Simulation summary

| compound | space group | case | theory | remark | result |
|---|---|---|---|---|---|
| Mo(110) surface with a 1/2 ML (2×1) oxygen overlayer in threefold sites | - | intact adsorbed ZrCp(NMe2)3, coverage 0.89 per nm² | r2SCAN on r2SCAN+rVV10 geometries | at best metastable, as a reacted form is lower | work function after adsorption 3.59 eV |
| isolated system of one neutral bromine atom and one neutral strontium atom | - | lowest electronic state found, relative to the separate atoms | scalar-relativistic LDA | not checked against measurements | interatomic potential at 1.3 Å 56.65 eV; interatomic potential at 1.4 Å 38.82 eV; interatomic potential at 1.5 Å 26.52 eV; interatomic potential at 1.6 Å 17.34 eV; interatomic potential at 1.8 Å 6.054 eV; interatomic potential at 2 Å 0.264 eV |
| diamond cubic Si | - | gallium–platinum complex (Ga(Si)–Pt(Si)), net spin 1 μB at charge 0 and 0 μB at charge -1 | r2SCAN | the spin is unsure; such barriers missed their lab check, and real ones can be far lower | Marcus barrier height for electron trapping at the defect with charge 0 0.00 eV; non-radiative hole-capture barrier by Marcus theory, starting from charge state -1 0.38 eV |
| gas-phase ion-pair formation e⁻ + Te(iPr)F → TeF⁻ + iPr⁺ + e⁻ | - | - | CCSD(T)//ωB97X-D3(BJ) | not checked against measurements | 0 K thermochemical threshold energy 7.47 eV |
| β-Si3N4 | P63/m | interstitial H, charge +1, C3 symmetry, local vibrational mode: the 3rd highest of 3, mostly of atoms other than the defect's H, 2-fold degenerate, in a phonon gap | r2SCAN | its lab check passed, but had no case like this; may lie within the host's longitudinal optical band | vibrational frequency in the harmonic approximation 765 cm^-1 |
| the gas-phase reaction AlH2Br → AlBr + H2 | - | - | CCSD(T)//PBE0-D3(BJ) | not checked against measurements | enthalpy of reaction at 298 K 65.4 kJ/mol |
| W-doped InGaZnO4 (R3m, 11.1% of Ga sites substituted, 1.4×10²¹ cm⁻³) | - | crystal with Ga and Zn in separate layers, periodic array of neutral dopants, at the undoped r2SCAN lattice, site symmetry m, no spin-orbit coupling | TASK on r2SCAN geometries | not checked against measurements; another form is close in energy, and other methods may prefer it | calculated average majority-spin in-gap impurity band energy relative to the VBM 2.48 eV; calculated lowest energy of the dopant-induced majority-spin band in the gap, referenced to the top of the valence band 2.46 eV; calculated upper limit of the majority-spin band of impurity gap states above the valence-band maximum (VBM) 2.49 eV; occupied fraction of the impurity-derived majority-spin gap states 100 %; in-gap IB weight on W (majority spin, ↑) 71 %; in-gap IB weight on the NN atoms of W (majority spin, ↑) 20 % |
| amorphous InGaZnO4 of low density (5.53 g/cm³) | - | O atom (bonded to 1 In and 3 Zn at 2.00 to 2.14 Å), defect-free, quenched sample 1 | LAK on r2SCAN geometries | such values missed their lab check; a learned potential made the glass | nuclear quadrupole coupling constant C_Q of ¹⁷O 2.87 MHz |
| bcc Li | - | (111) top surface, current along [10-1], single crystal with fully diffuse surfaces | r2SCAN + a Boltzmann size-effect model | not checked against measurements | resistivity of a 5 nm wide square wire at 295 K 33.1 μΩ cm; resistivity of a 10 nm wide square wire at 295 K 21.7 μΩ cm; resistivity of a 20 nm wide square wire at 295 K 15.8 μΩ cm |
| C_i at the Al3Sc(111)/Ti(0001) CSL interface | - | one solute atom per 0.87 nm², matched at 1:4 surface cells, rotated by 0°, Ti strained by -1.6% and -1.6% | RPBE | the same calculation in r2SCAN missed its lab check; an idealized interface, with no sites tried inside the Ti; a lower, rearranged form isn't counted; the conductor would break within itself first | change in Griffith work of interfacial separation per solute atom (Rice-Wang, negative if embrittling), solute on the Al3Sc fracture surface 0.75 eV |
| one cobalt atom on an unsupported 1T-phase TiS2 monolayer with one sulfur vacancy on the upper side | - | - | rev-vdW-DF2 on r2SCAN+rVV10 geometries | the same calculation in r2SCAN+rVV10 missed its lab check | E_b at the lowest-energy site, relative to the free atom (positive = bound) 4.84 eV; ΔE_TS for atom permeation, referenced to the gas-phase atom -2.56 eV; most favourable site energy, adatom on the perfect sheet taken as zero -0.39 eV; relative energy of the pass-through transition state (zero: adatom on pristine sheet) 1.90 eV |
| Co at the Σ5 [001] symmetric tilt grain boundary with (210) boundary plane in fcc Cu | - | substituting for Cu, 1.17 solute atoms per nm² | PBEsol + Landauer transport | the same calculation in r2SCAN missed its lab check on pure metals' clean boundaries; the solute hardly binds there; the solute's site lies off the boundary plane; the functionals differ widely on the added resistance; what a magnetic solute adds depends strongly on the functional; may not be converged | RA_↑ 0.302 fΩ m²; specific resistance, ↓ spin channel only 0.765 fΩ m² |
| polar o-phase of HfO2 (Pca2₁) | - | (101) film at +3% biaxial strain, single domain, axis 1 the long one and 3 along the polarization as counted from fluorite | r2SCAN+rVV10 | not checked against measurements | piezoelectric tensor component e31 -3.72 C/m2; piezoelectric tensor component e32 -2.13 C/m2; piezoelectric tensor component e15 -0.56 C/m2; piezoelectric tensor component e24 0.62 C/m2 |
| amorphous ternary oxide containing indium and gallium in a mole ratio of 1 to 5 | - | O atom (bonded to 1 In and 2 Ga; 3.04 Å from the defect) at an O vacancy (charge +2; the missing O was bonded to 3 Ga; nearest metals Ga at 2.1 Å, Ga at 2.6 Å, Ga at 2.7 Å, Ga at 3.1 Å and Ga at 3.4 Å) | HSE06 on r2SCAN geometries | such values missed their lab check; a learned potential made the glass; includes a lasting rearrangement of the glass | nuclear quadrupole coupling constant C_Q of ¹⁷O 4.48 MHz |
| amorphous SiO2 with 4.1×10¹⁴ OH/cm² | - | RuO4 adsorbed on a full inhibitor layer of benzotriazole (bound by benzotriazole + OH* → C6H4N3* + H2O; 2.1 per nm²), less one molecule per cell,, 1.45 nm² cell | transition-state theory on r2SCAN+rVV10 | not checked against measurements; one patch of a glass that a learned potential made; the reference layer relaxed to a lower form; the slab has a lower form; with estimated vibrations | Arrhenius desorption activation energy of the intact molecule at 250 °C 0.38 eV; lg(A/s⁻¹) for desorption of the undissociated molecule, T = 250 °C 15.4; base-10 logarithm of the rate constant for desorption of the intact molecule in s⁻¹ at 150 °C 10.9; base-10 logarithm of the rate constant for desorption of the intact molecule in s⁻¹ at 250 °C 11.7; base-10 logarithm of the rate constant for desorption of the intact molecule in s⁻¹ at 350 °C 12.3 |
| cyclo[C(CCH)CCCHCH] adsorbed on Ir(211) | - | - | rev-vdW-DF2 | - | nearest-neighbour C_ads–Ir_surf distance 1.99 Å; longest C-C bond length in the adsorbate 1.48 Å |